1. WTiPt2 (Cmmm): rSCAN volume per atom 15 Å³/atom